First-principles data

Calculations on C15 ZrV2 (fixed ZrMo2 cell) with DFT-r2SCAN yield a near-Fermi-level density of states (DOS, window half-width ≈ 0.2 eV) of 2.718 states/eV per atom, an unscreened plasma energy averaged over polarisation directions of 3.363 eV and a bulk resistivity × MFP, directional mean of 8.341 10⁻¹⁶ Ω m². With DFT-PBEsol, we obtain for Ru4GeSi3 in R3, rhombohedral an E_f of -0.60 eV/atom. With Stillinger-Weber (force field), we obtain for Zn2SSe in P3m1, trigonal ((0001) biaxial strain, ε = -1%) an atomic volume of 21.2 Å³/atom. With DFT (LDA), we obtain for NiOsAl2 in P4/mmm a near-Fermi-level density of states (DOS, window half-width ≈ 0.4 eV) of 0.279 states/eV per atom.